Computed values

ScAl5N6 in P-4m2, no. 115, neutral N vacancy defect (site 2 of 3), 48 atoms per supercell / r2SCAN / average nearest-neighbor outward relaxation at the defect site: 0.048 Å / largest host-atom relaxation distance: 0.073 Å
Pd2AuSn in P4/mmm, no. 123, neutral Sn vacancy defect, 32 atoms per supercell / r2SCAN / average nearest-neighbor outward relaxation at the defect site: -0.017 Å / largest host-atom relaxation distance: 0.141 Å
SrCa4S5 in C2/m, neutral Ca vacancy (site 2 of 2), 30-atom cell / r2SCAN / average nearest-neighbor outward relaxation at the defect site: 0.116 Å / largest host-atom relaxation distance: 0.152 Å
K2PbHfSe4 in P2/m, no. 10, neutral antisite K on the Pb sublattice, 32 atoms per supercell / r2SCAN / average nearest-neighbor outward relaxation at the defect site: 0.096 Å / largest host-atom relaxation distance: 0.110 Å
In2Ga6P7As in Cm, neutral Ga vacancy (site 2 of 4), 32-atom cell / r2SCAN / average nearest-neighbor outward relaxation at the defect site: -0.148 Å / largest host-atom relaxation distance: 0.592 Å
Al7As5Sb2 in R3m, no. 160, neutral Al vacancy defect (site 6 of 7), 42 atoms per supercell / r2SCAN / average nearest-neighbor outward relaxation at the defect site: -0.348 Å / largest host-atom relaxation distance: 0.363 Å
Ru8GeSi7 in P4/mmm, neutral Ru vacancy (next to 8 Si), 32-atom cell / r2SCAN / average nearest-neighbor outward relaxation at the defect site: -0.071 Å / largest host-atom relaxation distance: 0.074 Å
CuSn2SeS3 in R-3m, neutral Cu vacancy, 28-atom cell / PBEsol / average nearest-neighbor outward relaxation at the defect site: 0.030 Å / largest host-atom relaxation distance: 0.095 Å
LiSr2AgO4 in P4/mmm, no. 123, neutral O vacancy defect, 32 atoms per supercell / r2SCAN / average nearest-neighbor outward relaxation at the defect site: -0.001 Å / largest host-atom relaxation distance: 0.161 Å
CeCr2CSi2 in P4/mmm, no. 123, neutral antisite Si on the C sublattice, 24 atoms per supercell / PBEsol / average nearest-neighbor outward relaxation at the defect site: 0.172 Å / largest host-atom relaxation distance: 0.172 Å
TbAu2Si2 in I4/mmm, no. 139, neutral Si vacancy defect, 25 atoms per supercell / PBEsol / average nearest-neighbor outward relaxation at the defect site: -0.188 Å / largest host-atom relaxation distance: 0.416 Å
BaPt4In in F-43m, no. 216, neutral antisite In on the Ba sublattice, 24 atoms per supercell / PBEsol / average nearest-neighbor outward relaxation at the defect site: -0.090 Å / largest host-atom relaxation distance: 0.158 Å
MnRh6SiAs3 in P-6m2, no. 187, neutral Rh vacancy defect (4-fold site), 33 atoms per supercell / r2SCAN / average nearest-neighbor outward relaxation at the defect site: -0.070 Å / largest host-atom relaxation distance: 0.135 Å
La2Au3GaAl4 in P-4m2, no. 115, neutral La vacancy defect, 30 atoms per supercell / r2SCAN / average nearest-neighbor outward relaxation at the defect site: -0.015 Å / largest host-atom relaxation distance: 0.115 Å
Cd3Zn2SeTe4 in R3m, no. 160, neutral Zn vacancy defect (site 1 of 2), 40 atoms per supercell / r2SCAN / average nearest-neighbor outward relaxation at the defect site: -0.107 Å / largest host-atom relaxation distance: 0.322 Å
TiSn3NbS10 in P3m1, no. 156, neutral S vacancy defect (site 7 of 10), 45 atoms per supercell / r²SCAN+D3(BJ) / average nearest-neighbor outward relaxation at the defect site: 0.383 Å / largest host-atom relaxation distance: 0.423 Å